DFT results

Q: What does RPBE on rescaled r2SCAN geometries give for P trapped at a vacancy of Ni in Ni2Si in Pnma (the lowest of the inequivalent Ni sites, P next to 8 Ni, one Si atom moved from its own site to a site of Ni, including the vacancy's formation, P taken from P2 gas, removed Ni referred to the pure element) (remark: not checked against measurements)?
A: The solution energy (without zero-point energy) is 1.40 eV and the solution energy (with zero-point energy from r2SCAN) is 1.44 eV.

Q: What does RPBE on r2SCAN geometries give for interstitial Mo in tantalum diboride in P6/mmm (remark: not checked against measurements; it pushes an atom of B off its site)?
A: The solution energy (against bulk Mo) is 8.88 eV.

Q: What does RPBE on r2SCAN geometries give for a substitutional Mo impurity at the Al site in Ru2Al3 in I4/mmm (lowest-energy inequivalent site, rich limits bounded by the elemental phases or spontaneous vacancy formation, competing compounds not considered) (remark: not checked against measurements)?
A: The solution energy (Ru-rich, Mo from bulk Mo) is 0.06 eV and the solution energy (Al-rich, Mo from bulk Mo) is 1.18 eV.